DFT results

sublimation 1/2 Al2(C6H11O)2Cl4(s) → AlC6Cl2H11O(g) (C6H11O has SMILES [O-]C1CCCCC1), crystal of discrete molecules packed in P-1, 1 f.u. in the primitive cell by r²SCAN+rVV10//rev-vdW-DF2 (remark: the same calculation in rev-vdW-DF2 missed its lab check on differences between like compounds) → electronic energy change on sublimation (no vibrational terms) 236.9 kJ/mol, molar sublimation enthalpy Δ_subH_m(298 K) 231.4 kJ/mol
solid Zn(C11H22N2PS2)2 (C11H22N2PS2 has SMILES CC(C)P([S-])(=NC(=S)N1CCCC1)C(C)C), molecular solid with P21/c symmetry, 4-formula-unit primitive cell, idealized ordered version of a disordered crystal by PBE0-D4//rev-vdW-DF2 (remark: the same calculation in rev-vdW-DF2 missed its lab check on differences between like compounds) → electronic energy change on sublimation (no vibrational terms) 183.6 kJ/mol, subl. enthalpy (298 K, ΔE<sub>static</sub> − 2RT approximation) 178.6 kJ/mol, D4 vdW part of the vibrationless sublimation energy 200.9 kJ/mol
solid C9H21O3Sb (SMILES CC(C)[O][Sb]([O]C(C)C)[O]C(C)C), 8-formula-unit primitive cell of the Pbca molecular solid by PBE0-D4//rev-vdW-DF2 (remark: the same calculation in rev-vdW-DF2 missed its lab check on differences between like compounds) → electronic energy change on sublimation (no vibrational terms) 95.9 kJ/mol, subl. enthalpy (298 K, ΔE<sub>static</sub> − 2RT approximation) 90.9 kJ/mol, D4 vdW part of the vibrationless sublimation energy 90.2 kJ/mol
sublimation Cu2(iPr-amd)2(s) → Cu2(iPr-amd)2(g), molecular crystal, SG C2/c, 4 f.u./primitive cell by PBE0-D4//rev-vdW-DF2 (remark: the same calculation in rev-vdW-DF2 missed its lab check on differences between like compounds) → electronic energy change on sublimation (no vibrational terms) 126.3 kJ/mol, molar sublimation enthalpy Δ_subH_m(298 K) 122.6 kJ/mol, D4 vdW part of the vibrationless sublimation energy 142.4 kJ/mol
solid C12H24Si3 (SMILES C[Si](C)(C)C#C[Si](C)(C)C#C[Si](C)(C)C), molecular crystal, space group Fdd2, 2 formula units per primitive cell by r²SCAN-D4//rev-vdW-DF2 (remark: the same calculation in rev-vdW-DF2 missed its lab check on differences between like compounds) → electronic energy change on sublimation (no vibrational terms) 102.9 kJ/mol, subl. enthalpy (298 K, ΔE<sub>static</sub> − 2RT approximation) 97.9 kJ/mol, D4 vdW part of the vibrationless sublimation energy 69.6 kJ/mol
solid Fe(C8H7F3NOS)2(OtBu) (C8H7F3NOS has SMILES Cc1nc(C=C([O-])C(F)(F)F)sc1C), molecular crystal, space group P-1, 2 formula units per primitive cell by PBE0-D4//rev-vdW-DF2 (remark: the same calculation in rev-vdW-DF2 missed its lab check on differences between like compounds) → electronic energy change on sublimation (no vibrational terms) 160.5 kJ/mol, subl. enthalpy (298 K, ΔE<sub>static</sub> − 2RT approximation) 155.5 kJ/mol, D4 vdW part of the vibrationless sublimation energy 177.9 kJ/mol
solid Zr(C6H10NO2)2(OtBu)2 (C6H10NO2 has SMILES CC([O-])=CC(=O)N(C)C), hypothetical molecular crystal built by substitution into the Ti analogue's structure, C2/c, 2 f.u. per primitive cell by PBE0-D4//rev-vdW-DF2 (remark: the same calculation in rev-vdW-DF2 missed its lab check on differences between like compounds) → electronic energy change on sublimation (no vibrational terms) 135.7 kJ/mol, molar sublimation enthalpy Δ_subH_m(298 K) 130.5 kJ/mol, D4 vdW part of the vibrationless sublimation energy 142.7 kJ/mol
the sublimation Ga2(NEt2)2(tBu)2Cl2(s) → Ga2(NEt2)2(tBu)2Cl2(g), molecular crystal, space group P-1, 1 formula unit per primitive cell by r²SCAN+rVV10//rev-vdW-DF2 (remark: the same calculation in rev-vdW-DF2 missed its lab check on differences between like compounds) → electronic energy change on sublimation (no vibrational terms) 142.6 kJ/mol, molar sublimation enthalpy Δ_subH_m(298 K) 139.7 kJ/mol
solid W(C16H20)(Me)2 (C16H20 has SMILES CC(C)(c1ccc[cH-]1)C(C)(C)c1ccc[cH-]1), molecular crystal, space group P21/c, 4 formula units per primitive cell by rev-vdW-DF2 (remark: this method missed its lab check on differences between like compounds; this functional's sublimation energies depend on the pseudopotentials) → electronic energy change on sublimation (no vibrational terms) 119.2 kJ/mol, subl. enthalpy (298 K, ΔE<sub>static</sub> − 2RT approximation) 114.2 kJ/mol, E<sub>coh</sub> (relative to isolated molecules at the in-crystal geometry) 121.4 kJ/mol, molecular relaxation energy (gas-phase minimum minus isolated molecule at its crystal geometry) -2.2 kJ/mol
sublimation 1/2 Zr2(NMe2)8(s) → ZrC8H24N4(g), hypothetical molecular crystal built by substitution into the Hf analogue's structure, C2/c, 2 f.u. per primitive cell by PBE0-D4//rev-vdW-DF2 (remark: the same calculation in rev-vdW-DF2 missed its lab check on differences between like compounds) → electronic energy change on sublimation (no vibrational terms) 79.9 kJ/mol, molar sublimation enthalpy Δ_subH_m(298 K) 73.8 kJ/mol
solid Zr(C15H39N4Si3)(NHtBu) (C15H39N4Si3 has SMILES C[Si](C)(C)[N-]CCN(CC[N-][Si](C)(C)C)CC[N-][Si](C)(C)C), molecular crystal, space group Cc, 2 formula units per primitive cell, an ordered model of a disordered crystal by r²SCAN-D4//rev-vdW-DF2 (remark: the same calculation in rev-vdW-DF2 missed its lab check on differences between like compounds) → electronic energy change on sublimation (no vibrational terms) 118.0 kJ/mol, subl. enthalpy (298 K, ΔE<sub>static</sub> − 2RT approximation) 113.1 kJ/mol, D4 vdW part of the vibrationless sublimation energy 92.8 kJ/mol
solid Mo(C11H19N2)O2Cl (C11H19N2 has SMILES CC(C)(C)c1cc(C(C)(C)C)[n-]n1), molecular crystal, space group Cc, 4 formula units per primitive cell by PBE0-D4//rev-vdW-DF2 (remark: the same calculation in rev-vdW-DF2 missed its lab check on differences between like compounds) → electronic energy change on sublimation (no vibrational terms) 102.8 kJ/mol, subl. enthalpy (298 K, ΔE<sub>static</sub> − 2RT approximation) 97.8 kJ/mol, D4 vdW part of the vibrationless sublimation energy 108.0 kJ/mol